Simulation summary

InGaZnO4 with an amorphous structure, In atom (bonded to 5 O; 3.55 Å from the defect) at an O vacancy (charge 0; the missing O was bonded to 2 In and 1 Ga; nearest metals Ga at 1.7 Å, In at 1.9 Å, In at 2.7 Å, In at 3.5 Å and In at 3.6 Å); HSE06 on r2SCAN geometries (remark: such values missed their lab check, which had only other elements; a learned potential made the glass); ¹¹⁵In C_Q: 142 MHz